Formula; Space group; System; Functional; Remark; Surface energy per unit area [J/m2]
Mg2TeSe; R3m; (11-20) surface; DFT (r2SCAN); -; 0.4
Co21W2B6; Fm-3m; (100)-oriented surface; DFT (r2SCAN); -; 3.0
ordered AuGa0.5Al0.5S2; I-4; (121)-oriented surface; DFT (r2SCAN); perhaps lowered by a distortion; 0.2
GaFe4Mn; P-1; (12-2)-oriented surface; DFT (r2SCAN); -; 2.0
LaAsTe; Pnma; (210)-oriented surface; DFT (r2SCAN); -; 0.7
Ti3Ni4As4; Pm; (20-1) surface, no spin; DFT (r2SCAN); -; 1.5
PtFe2; Fd-3m; (311)-oriented surface; DFT (r2SCAN); -; 2.1
Sc6Ni2In; Immm; (110) surface, no spin; DFT (r2SCAN); -; 1.4
calcium magnesium silicide; Pnma; (112)-oriented surface; DFT (r2SCAN); -; 0.9
Bi4Cu3Nd3; I-43d; (110)-oriented surface; DFT (r2SCAN); -; 1.0
AlNi4La2Si3; P-4m2; (001)-oriented surface, non-spin-polarized; DFT (r2SCAN); -; 1.6
A15 PtNb3; -; (210)-oriented surface; DFT (r2SCAN); -; 2.6
Mn23Th6; Fm-3m; (311)-oriented surface; DFT (r2SCAN); -; 1.7
RuLuGe; Pnma; (101)-oriented surface; DFT (r2SCAN); -; 1.4
chalcopyrite BeSiAs2; I-42d; (101)-oriented surface; DFT (r2SCAN); -; 1.1
HfVGe; I4/mmm; (110) surface; DFT (r2SCAN); -; 2.1
GaFe6; C2/m; (201)-oriented surface; DFT (r2SCAN); -; 2.4
Sn2Ba3; P43212; (103)-oriented surface; DFT (r2SCAN); -; 0.5
NiHf2P; P21/m; (012)-oriented surface, non-spin-polarized; DFT (r2SCAN); -; 1.8
NiFe4; Fmmm; (011)-oriented surface; DFT (r2SCAN); -; 2.5
GaAu; Pnma; (210)-oriented surface; DFT-PBEsol; -; 0.9
SiI2Br; C2/m; (021)-oriented surface; r2SCAN+rVV10; -; 0.1
ZnSr3As2O9; P-3m1; (11-21)-oriented surface; DFT (r2SCAN); perhaps lowered by a distortion; 0.6
dicalcium manganate; I4/mmm; (001)-oriented surface; DFT (r2SCAN); -; 0.9